{"formula": "Ir2Co3Ag", "sg": "P3m1, no. 156", "case": "(11-20) facet, 5.3 Å thick", "xc": "r²SCAN", "E_surf [J/m²]": 2.25}
{"formula": "TiAuAl", "sg": "F-43m, no. 216", "case": "(110) facet, 10.7 Å thick", "xc": "r²SCAN", "E_surf [J/m²]": 1.96}
{"formula": "Fe5Ir", "sg": "P4/mmm, no. 123", "case": "(101) facet, 8.0 Å thick", "xc": "optB88-vdW", "remark": "doubtful: it includes the strain energy of another functional's geometry", "E_surf [J/m²]": 2.97}
{"formula": "MoCr8", "sg": "I4/mmm, no. 139", "case": "(101) facet, 8.1 Å thick", "xc": "PET-OMat-S (machine-learned potential)", "E_surf [J/m²]": 3.28}